formula; symmetry; case; method; remark; result
Cs2PtP2; Cmcm; -; hybrid DFT (HSE06); -; "computed widest band gap in the vicinity of the Fermi level 1.657 eV; computed energy gap between occupied and unoccupied states 1.657 eV"
monoclinic Ca3PtPd2Ni6; C2/m; Ag at the Ni position, 1 in 18; DFT-PBEsol; doubtful: it relaxed to a cell whose proportions differ from the given one's by over 8%; "DOS within ~0.4 eV of E_F 0.943 states/eV per atom; near-E_F spin polarization -19.03 %; net μ_spin per cell 4.868 Bohr magnetons; maximum local spin moment 0.328 Bohr magnetons"
tetragonal Ga4BAs5; I-4; neutral interstitial B, 40-atom cell, from the pure elements; AM05; doubtful: it includes the strain energy of another functional's geometry; ΔE_f 3.7 eV
MgPtAl5; P4/mmm; Pb substituting for Al (11-fold site), 1 in 20; PET-OMat-S (machine-learned potential); -; substitution energy 1.3 eV